Mg$_2$Pt$_9$Zn (No. 123); r²SCAN; wavelength (dip in reflectance) 610 nm; reflectance (dip in reflectance) 62 %